Cu₃KO₄ in No. 123
functional: HSE06 hybrid DFT
calculated E_g^dir: 2.95 eV
density: 4.03 g cm⁻³

SrCo2H6 in P63/mcm
functional: PBEsol+DMFT at 600 K with a fixed double counting, paramagnetic
paramagnetic DMFT band gap: 0.0 eV
effective mass enhancement from dynamical mean-field theory: 1.9
γ_DMFT per f.u.: 41.9 mJ/(mol K²)
largest instantaneous local magnetic moment along one axis from DMFT: 1.46 Bohr magnetons
largest long-lived local moment along one axis in paramagnetic DMFT: 0.6 Bohr magnetons

BiNa₂Sb in No. 14
functional: r²SCAN+rVV10
shear modulus: 9 GPa
modulus of elasticity in tension: 25 GPa

Li3TlO2 in P4/nmm
functional: r²SCANh
mean atomic volume: 11.4 Å³ per atom